bixbyite In2O3, substitutional calcium on the indium site, charge 0, spin 1/2, on the In site with 6 O at a mean 2.18 Å, about C1 symmetry, nucleus: Ca with 6 O at 2.27 to 2.42 Å, part of the defect, 2.42 Å from the atom with the most spin
functional: HSE06
remark: a lower, rearranged state exists; the isotropic part lacks core polarization
isotropic ⁴³Ca hyperfine coupling a: 1.83 MHz
axial ⁴³Ca hyperfine coupling b (A∥ = a + 2b): -0.27 MHz